Calculated properties

Within PBEsol, an ordered alloy with S on 1 of 16 Cu sites in copper (No. 225) (neutral Cu15S cell of symmetry Im-3m, in tension along [110], other stresses relaxed) (remark: not checked against measurements; earlier instabilities weren't tested) is found to have an ideal tensile strength (first peak of the true stress) of 4.48 GPa, an engineering tensile strain at the peak stress of 7.5 % and a change in the ideal tensile strength from the pure host's of -21.0 %.